Computed values

Task: estimate the SCAN result for CrTiCN (Cm, monoclinic) (+1.2% (001) biaxial strain).
Answer: average DOS within approximately ±0.4 eV of the Fermi level 0.127 states/eV per atom and largest local spin magnetic moment μ_spin 2.330 μ_B

Task: estimate the GGA-PBEsol result for GaAlSb₂ (P3m1, trigonal).
Answer: softest optical mode frequency at q = 0 (negative if unstable) 40.04 cm-1

Q: What does HSE give for a free-standing 2D crystal of AsI₃?
A: The calculated bandgap is 2.92 eV.

Task: estimate the DFT-LDA result for SnSiC2 (P-6m2).
Answer: incompressibility 85 GPa

Task: estimate the HSE06@PBE result for ZrSnO4 (P-3m1) (+1.5% biaxial strain in the (0001) plane).
Answer: calculated minimum direct band gap 3.399 eV

Q: What does GGA-PBEsol give for TiVO₄ (Cmmm, orthorhombic) (-1.6% (100) biaxial strain)?
A: The average DOS within approximately ±0.2 eV of the Fermi level is 0.439 states/eV per atom, the spin polarization around the Fermi energy is 94.25 %, the largest local spin magnetic moment μ_spin is 0.717 μ_B, the strain energy per atom is 10.28 meV atom⁻¹ and the direction-averaged in-plane stress σip (positive for tension) is -10.49 GPa.

Task: estimate the GGA-PBEsol result for Hf2ZrTiO8 (P2) (-2% biaxial strain in the (001) plane).
Answer: volume per atom 13.1 Å³/atom

Task: estimate the revPBE result for AgFeC2O6 (R-3) (remark: not the ground state).
Answer: hole conductivity effective mass (directional harmonic mean) 2.360 mₑ and largest local spin magnetic moment μ_spin 4.050 μ_B